{"compound": "a-InGaO (In:Ga = 1:5)", "system": "O atom (bonded to 3 Ga; 3.32 Å from the defect) at interstitial H (charge +1; as a hydroxyl; nearest metals Ga at 2.4 Å, Ga at 2.5 Å, Ga at 2.6 Å, In at 2.8 Å and Ga at 2.8 Å)", "method": "HSE06 on r2SCAN geometries", "remark": "such values missed their lab check; a learned potential made the glass", "¹⁷O quadrupolar coupling constant C_Q [MHz]": 6.02}
{"compound": "a-In–Ga–Zn–O with cation ratio In:Ga:Zn = 2:3:1", "system": "O atom (bonded to 2 In and 1 Ga at 1.81 to 2.24 Å), defect-free, quenched sample 8", "method": "HSE06 on r2SCAN geometries", "remark": "such values missed their lab check; a learned potential made the glass", "¹⁷O quadrupolar coupling constant C_Q [MHz]": 5.48}
{"compound": "a-GaZnO (Ga:Zn = 5:1)", "system": "O atom (bonded to 3 Ga at 1.85 to 1.97 Å), defect-free, quenched sample 4", "method": "r2SCAN meta-GGA", "remark": "such values missed their lab check; a learned potential made the glass", "¹⁷O quadrupolar coupling constant C_Q [MHz]": 3.44, "quadrupole asymmetry parameter η": 0.61}
{"compound": "a-In–Ga–Zn–O with cation ratio In:Ga:Zn = 1:4:1", "system": "O atom (bonded to 2 In and 1 Ga; 2.41 Å from the defect) at interstitial H (charge -1; as a hydroxyl; nearest metals Ga at 2.4 Å, Ga at 2.4 Å, Ga at 2.5 Å, In at 2.6 Å and Ga at 2.8 Å)", "method": "HSE06 on r2SCAN geometries", "remark": "such values missed their lab check; a learned potential made the glass; metals trap two of the electrons, and in HSE06 such forms are almost never as stable as charge +1; includes a lasting rearrangement of the glass", "¹⁷O quadrupolar coupling constant C_Q [MHz]": 5.32}
{"compound": "a-In–Ga–Zn–O with cation ratio In:Ga:Zn = 3:2:1", "system": "O atom (bonded to 1 In, 2 Ga and 1 Zn; 3.04 Å from the defect) at an O vacancy with one H 2.8 Å away (charge -1; as H on metal; the missing O was bonded to 4 In; the metals nearest to the vacant site are In at 1.7 Å, In at 2.0 Å, In at 2.2 Å, In at 2.4 Å and Ga at 3.4 Å)", "method": "LAK on r2SCAN geometries", "remark": "such values missed their lab check; a learned potential made the glass; it may ionize in a larger cell; metals trap two of the electrons, and in HSE06 such forms are almost never as stable as charge +1", "¹⁷O quadrupolar coupling constant C_Q [MHz]": -2.77}
{"compound": "a-InGaO (In:Ga = 1:2)", "system": "O atom (bonded to 2 In and 1 Ga; 2.71 Å from the defect) at an O vacancy holding one H (charge -1; as H on metal; the missing O was bonded to 3 In and 1 Ga; nearest metals Ga at 1.8 Å, In at 2.2 Å, In at 2.4 Å, In at 2.7 Å and Ga at 2.8 Å)", "method": "r2SCAN meta-GGA", "remark": "such values missed their lab check; a learned potential made the glass; metals trap two of the electrons, and in HSE06 such forms are almost never as stable as charge +1; includes a lasting rearrangement of the glass", "¹⁷O quadrupolar coupling constant C_Q [MHz]": 5.14, "quadrupole asymmetry parameter η": 0.81}
{"compound": "a-GaZnO (Ga:Zn = 1:1)", "system": "O atom (bonded to 2 Ga and 1 Zn; 3.11 Å from the defect) at an O vacancy (charge +2; the missing O was bonded to 2 Ga and 1 Zn; nearest metals Ga at 3.0 Å, Zn at 3.0 Å, Ga at 3.0 Å, Ga at 3.0 Å and Ga at 3.7 Å)", "method": "HSE06 on r2SCAN geometries", "remark": "such values missed their lab check; a learned potential made the glass; includes a lasting rearrangement of the glass", "¹⁷O quadrupolar coupling constant C_Q [MHz]": 5.22}